Simulation summary

| Crystal | Symmetry | Functional | Result |
|---|---|---|---|
| Rh4TiLa2As3 | #115 | r2SCAN | ε2 at 3 eV excluding the intraband (Drude) term 18; ε2 at 5 eV excluding the intraband (Drude) term 9.5 |
| RhCoTa2 | #123 | r2SCAN | density of electronic states at εF 0.62 per eV per atom |
| WP2O7 | #4 | r2SCAN+U | electric field gradient Vzz at W -22.9 ×10²¹ V/m²; tungsten electric field gradient (EFG) asymmetry parameter 0.14 |
| CuSi | #71 | r2SCAN | 3d-projected local density of states at the Fermi level per eV per copper atom 0.082; 3p-projected local density of states at the Fermi level per eV per silicon atom 0.24 |